DFT results

With DD-r2SCAN, we obtain for a complex of a Mg atom occupying an Al lattice site and an Al vacancy (Mg_Al–V_Al) in sapphire (Al2O3) (lowest-energy structure taken separately for each charge) (remark: the pair may not be bound; the supercell may bias an open shell's anisotropy; not checked against measurements) a ∂E^f/∂ε_biax, (001) plane, tensile ε > 0, q = -3, EF = VBM of -466 meV/%, a rate of change of the formation energy with uniaxial-stress tensile strain along [100], q = -3, Fermi energy at the valence band edge, lowest value over orientations of -177 meV/% and a maximum strain derivative of the defect formation energy over orientations, uniaxial tension along [100], charge state -3, Fermi level at the VBM of -146 meV/%.
Calculations on a complex of a Mg atom occupying a Hf lattice site and a W atom occupying a Hf lattice site (Mg_Hf–W_Hf) in monoclinic HfO2 (lowest-energy structure taken separately for each charge) with DD-r2SCAN (remark: the supercell may bias an open shell's anisotropy; not checked against measurements) yield a ∂E^f/∂ε_biax, (001) plane, tensile ε > 0, q = -2, EF = VBM of 3 meV/% and a dE^f/dε under [100] uniaxial tension, charge state -2, EF = EV of -86 meV/%.
With HSE, we obtain for a complex of a F atom occupying an O lattice site and a Sn atom occupying a Si lattice site (F_O–Sn_Si) in alpha-quartz SiO2 (space group #154) (lowest-energy structure taken separately for each charge) (remark: the supercell may bias an open shell's anisotropy; not checked against measurements) a slope of the defect formation energy versus biaxial strain in the (001) plane (tensile positive) for charge state 0 of -123 meV/%, a lowest slope of formation energy vs. tensile strain among defect orientations, uniaxial stress along [100], charge 0 of -83 meV/% and a strain derivative of the defect formation energy for uniaxial stress along [100] (tensile strain positive), charge state 0, maximum over defect orientations of -35 meV/%.
With r²SCAN, we obtain for a complex of a C atom occupying an O lattice site and a Ca atom occupying a Ga lattice site (C_O–Ca_Ga) in beta-Ga2O3 (lowest-energy structure taken separately for each charge) (remark: the supercell may bias an open shell's anisotropy; not checked against measurements) a slope of the defect formation energy versus biaxial strain in the (001) plane (tensile positive) for charge state 0 of -206 meV/% and a strain derivative of the defect formation energy under uniaxial tension along [100], charge state 0 of -16 meV/%.